First-principles data

Calculations on substitutional Au on the Zn site (Au_Zn) in ordered Zn0.5Hg0.5S0.5Se0.5 (No. 8) (under -3% of biaxial strain in the (10-10) plane (on the ordered crystal's own axes), 25% Au) with TASK yield a computed largest spacing between adjacent energy levels near the Fermi level of 0.650 eV and a computed occupied-unoccupied gap of 0.000 eV.

Calculations on BaCuO7P2 (No. 2) with HSE06 hybrid DFT yield a computed largest spacing between adjacent energy levels near the Fermi level of 3.952 eV, a computed occupied-unoccupied gap of 3.952 eV and a highest spin moment of any atom of 0.800 μ_B.

With HSE06 hybrid DFT, we obtain for substitutional La on the Sr site (La_Sr) in Na2O2Sr (No. 164) (1 in 6) a computed largest spacing between adjacent energy levels near the Fermi level of 3.482 eV and a computed occupied-unoccupied gap of 0.000 eV.

With evGW@r2SCAN, we obtain for ordered Ga0.75Al0.25P0.375As0.625 (No. 6) a computed largest spacing between adjacent energy levels near the Fermi level of 1.896 eV and a computed occupied-unoccupied gap of 1.896 eV.